First-principles data

[HSE06] •Si≡O3 center with Br added close to the SiO₂/4H-SiC{0001} interface, 4.6 Å into the a-SiO₂ from interface 1, (0001) Si face of 4H-SiC in contact with SiO₂ (remark: one site in one model; the site was built around H, so may be tight; a lower structure may be missing; not checked against measurements): ΔE_pass (molecular Br₂ reference, EF at 4H-SiC midgap, negative if exothermic) = -2.15 eV, energy of passivation by HBr with release of 1/2 H₂ (exothermic if negative), Fermi level at mid-gap of 4H-SiC = -1.61 eV
[r²SCAN] Si dangling bond (backed by three O) with added Br near the interface of SiO2 on Si0.75Ge0.25(110) strained to Si, 4.3 angstroms inside the SiO₂ (amorphous) from interface 2 (remark: one site in one model; the site was built around H, so may be tight; a lower structure may be missing; not checked against measurements): final-minus-initial energy of the passivation reaction, exchanging atoms with molecular Br₂, at EF = Ev + Eg/2 of Si₀.₇₅Ge₀.₂₅ = -2.79 eV, passivation energy ΔE_pass with HBr as precursor and 1/2 H₂ as by-product (negative = exothermic), EF at midgap of Si₀.₇₅Ge₀.₂₅ = -2.26 eV